First-principles data

## a-InGaO (In:Ga = 3:1), In atom (bonded to 5 O at 2.06 to 2.18 Å), pristine, quenched model 8
HSE06 on r2SCAN geometries results
remark: such values missed their lab check, which had only other elements; a learned potential made the glass
indium-115 quadrupolar coupling C_Q: 275 MHz

## diamond cubic Si [Fd-3m], Ga on Si's site next to Se on Si's site, net spin 0 μB at charge +1 and 1 μB at charge 0
HISS results
remark: this method missed its lab check
(+1/0) level relative to the valence band maximum: 1.24 eV
(+1/0) level's depth below the conduction band minimum: 0.18 eV

## amorphous Ga-Zn oxide (Ga:Zn = 5:1), O atom (bonded to 2 Ga and 1 Zn at 1.84 to 2.01 Å), defect-free, quenched sample 5
r²SCAN results
remark: such values missed their lab check; a learned potential made the glass
nuclear quadrupole coupling constant C_Q of ¹⁷O: 5.57 MHz
quadrupolar asymmetry: 0.38

## InP(110) (clean surface), reacted Si2Cl6 (split into Cl5Si2 (on P) and Cl (on In)), θ = 0.68 nm⁻²
r2SCAN on r2SCAN+rVV10 geometries results
remark: other products may be lower
change in vacuum level on adsorption (after minus before): 0.15 eV

## a-InGaO (In:Ga = 1:2), O atom (bonded to 1 In and 2 Ga; 3.44 Å from the defect) at interstitial H (charge +1; as a hydroxyl; nearest metals Ga at 2.4 Å, Ga at 2.4 Å, Ga at 3.0 Å, Ga at 3.1 Å and In at 3.4 Å)
r²SCAN results
remark: not checked against measurements; a learned potential made the glass; without the cell's charged background, about 0.2 eV higher per unit of positive charge; with the core hole its sign may differ
O 1s binding energy shift without final-state effects, relative to the O average in the defect-free film: -0.82 eV
O 1s binding energy shift in the initial-state approximation, relative to the same atom without the defect: 0.01 eV

## wurtzite ZnO with Cd on 8.33% of the cation sites, (0001) film at -1% biaxial strain, one quasi-random Zn44Cd4O48 cell
LDA results
remark: not checked against measurements
lattice constant a: 3.185 angstrom
cell parameter c: 5.246 angstrom

## m-HfO₂, lanthanum-copper pair (La(Hf)–Cuᵢ), charge -1, spin 1/2, about C1 symmetry, nucleus: Cu with 3 O at 1.94 to 2.23 Å and 4 Hf at 2.59 to 2.77 Å, part of the defect and with the most spin
PBEsol on HSE06 geometries results
remark: this charge is never the stable one
Voronoi atomic spin population ρ: 0.261 electrons

## HCHO* → HCO* + H* on Ru(0001) precovered with 2.9 tmm nm⁻², 1.02 nm² cell, tmm: trimethylenemethane
rev-vdW-DF2 results
transition-state C–H bond length for the bond being broken: 1.62 angstrom
magnitude of the imaginary frequency at the transition state in the rigid-slab approximation: 665 cm⁻¹
total net Bader charge of the adsorbed species in the TS geometry: -0.69 e
zero-point energy correction to the forward activation energy: -0.10 eV

## Re substituting for Sn in free-standing monolayer 1T-SnS₂
rev-vdW-DF2 results
q at E_F = E_VBM + E_g/2: 0.00 e

## a-InZnO (In:Zn = 1:5), O atom (bonded to 4 Zn; 3.02 Å from the defect) at interstitial H (charge +1; as a hydroxyl; nearest metals Zn at 2.3 Å, Zn at 2.4 Å, Zn at 2.6 Å, Zn at 2.7 Å and Zn at 2.8 Å)
r²SCAN results
remark: such values missed their lab check; a learned potential made the glass; includes a lasting rearrangement of the glass; the sign means little, as η is near 1
nuclear quadrupole coupling constant C_Q of ¹⁷O: -3.31 MHz
quadrupolar asymmetry: 0.91

## an antiparallel bilayer of MgCl2 on HfS2 midway between AbC AcB and AbC BaC stacking, sites lettered from the bottom, anions in capitals, strained to a common lattice
HSE06-D3(BJ) on r2SCAN+rVV10 geometries results
remark: not checked against measurements
electrostatic potential difference (vacuum above minus vacuum below): 59.1 mV

## wurtzite AlN [#186], sulfur-zirconium pair (S(N)–Zr(Al)), charge +1, spin 1/2, about Cs symmetry, nucleus: S with 3 Al at 2.20 Å and 1 Zr at 2.44 Å, part of the defect, 2.44 Å from the atom with the most spin
PBEsol on HSE06 geometries results
³³S NQCC: 2.67 MHz
Voronoi atomic spin population ρ: 0.070 electrons

## cubic Nb₃Al [#223], freestanding (100) thin film (t = 1.76 nm), 13-atomic-layer slab, Al/Nb termination on both surfaces, T = 300 K, transport along the higher-conductivity in-plane <100> direction
RPBE on rescaled r2SCAN geometries results
remark: not checked against measurements; functionals differ widely on its moments
G_ball/W (ΔE_F = -0.2 eV): 10.5 G₀/nm
G_ball/W (ΔE_F = -0.1 eV): 9.44 G₀/nm
G_ball/W (ΔE_F = +0.1 eV): 9.71 G₀/nm
G_ball/W (ΔE_F = +0.2 eV): 10.1 G₀/nm

## bare Mo(110), band of the rock of CH3 bonded to Al and Mo (the higher in wavenumber of 2 such; one mode per cell) at the reacting site after the step AlHMe2 → AlMe2* + H*, 1.1 nm² cell
r2SCAN+rVV10 results
remark: not checked against measurements; the product may have lower forms
IR band intensity per simulation cell (electric field along the surface normal): 0.5 km/mol

## initially bare amorphous InGaZnO4, then modified (added HCl: 7.7 per nm²), recoil ejection of ZnCl from the surface, kick along the outward normal to the group ZnCl as a whole with ligands that it shared with its neighbours, which has 1 Zn-O, 2 Zn-Cl and 1 Cl-Zn bonds to the surface and whose Zn lies 0.91 Å below the highest atom, 1.16 nm² cell at 0 K, one trajectory after a recoil of 5.208 eV
r2SCAN molecular dynamics results
remark: may be off, as the trajectory didn't conserve energy well; a learned potential made the glass
θ of ejected ZnCl₂ (from the normal, on clearing the surface): 46 deg
lateral KE of the ejected ZnCl₂ as it comes clear: 0.23 eV
rovibrational kinetic energy of ZnCl₂ as it clears the surface: 0.31 eV
E_kin of the slab at the instant the ejected ZnCl₂ clears the surface: 1.17 eV
maximum atomic displacement in the slab as the ZnCl₂ clears the surface: 1.82 angstrom

## reaction iPr-amd* → CH3CH(CH3)NCCH3* + CH3CH(CH3)N* on Co/Si-terminated CoSi2(110), iPr-amd: N,N'-diisopropylacetamidinate
harmonic transition-state theory on RPBE//rev-vdW-DF2 results
log10(k_1/s⁻¹), forward step, T = 200 °C: 3.5
log10(k_1/s⁻¹), forward step, T = 300 °C: 5.1
log10(k_1/s⁻¹), forward step, T = 400 °C: 6.2
log10 of the reverse rate constant in s⁻¹ at 300 °C, per site at unit coverages: -5.9

## cleavage of the Ge-H bond of Ge(SiH₃)₃-H (a cluster model of SiGe) by F⁻ with NH₄⁺ in aqueous solution, reactants plus 3 explicit H2O, preformed etchant complex conc. 1 M, direct non-adduct route
r2SCAN-D4/SMD//B3LYP-D4 results
remark: this method missed its lab check; the change with temperature is unreliable; ωB97M-V's barriers for Ge and SiGe are far above those from measured etch rates
per-bond log10 TST rate (rate in s⁻¹) for 1 M preassociated etchant at T = 80 °C: -8.9

## rutile TiO2 [P42/mnm], Ta on Ti's site, charge 0, spin 1/2, about C2v symmetry, nucleus: Ti with 6 O at 2.00 to 2.03 Å, with the most spin
HSE06 results
remark: the defect's images may have set the spin's place
Voronoi atomic spin population ρ: 0.708 electrons
integrated s spin density inside the atomic PAW sphere: 0.007 electrons
site-projected net spin of p character (PAW sphere): 0.006 electrons
d-orbital spin population in the atom's PAW sphere: 0.688 electrons

## corundum (Al₂O₃), tantalum substitutional on aluminum, total spin moment of 1 μB in the -3 charge state and 0 μB in the -4 charge state, with a metastable structure in the -3 charge state
HISS results
remark: one charge is never the lowest (negative U); an unsure charge correction; such barriers missed their lab check, and real ones can be far lower
electron capture barrier E_b (classical, CCD, initial charge state q = -3): 0.05 eV
Marcus electron-capture barrier, q = -3: 0.04 eV

## amorphous In-Zn oxide (In:Zn = 2:1), In atom (bonded to 4 O at 2.07 to 2.14 Å), defect-free, quenched sample 6
HSE06 on r2SCAN geometries results
remark: such values missed their lab check, which had only other elements; a learned potential made the glass
indium-115 quadrupolar coupling C_Q: 181 MHz

## hydroxylated (101) face of α-cristobalite SiO₂ with 4.9 OH nm⁻² present as single silanols, band of the rock of CH3 bonded to Si (mixed with the antisymmetric Si-C stretch of CH3 bonded to Si; the 3rd highest in wavenumber of 3 such; one mode per cell) at the reacting site after the step O-H* + SiMe3(OEt) → O-SiMe2(OEt)* + CH4, cell area 1.6 nm²
r2SCAN+rVV10 results
remark: the product may have lower forms
participation of the named motion in the band: 58 %

## tetragonal PbTiO₃ [#99], vanadium substitutional on lead
r²SCAN results
remark: this charge state isn't settled
nearest-neighbor V-O distance (charge state -1): 1.98 angstrom
off-center displacement of V (charge state -1): 1.49 angstrom

## amorphous 2:1:3 indium-gallium-zinc oxide, In atom (bonded to 6 O; 2.74 Å from the defect) at interstitial H (charge +1; as a hydroxyl; nearest metals Zn at 2.4 Å, Zn at 2.5 Å, In at 2.5 Å, Ga at 2.7 Å and In at 2.7 Å)
r²SCAN results
remark: not checked against measurements; a learned potential made the glass; includes a lasting rearrangement of the glass; without the cell's charged background, about 0.2 eV higher per unit of positive charge; with the core hole its sign may differ
In 1s binding energy shift without final-state effects, relative to the In average in the defect-free film: -0.64 eV
In 1s binding energy shift in the initial-state approximation, relative to the same atom without the defect: 0.11 eV

## bixbyite In₂O₃, arsenic substitutional on oxygen, total spin moment of 0 μB in the +5 charge state and 1 μB in the +4 charge state, with a metastable structure in the +5 charge state
DD-r2SCAN results
remark: it has rearranged away from the named sites; one charge is never the lowest (negative U); an unsure charge correction
(+5/+4) level relative to the valence band maximum: 2.01 eV
(+5/+4) level's depth below the conduction band minimum: 1.51 eV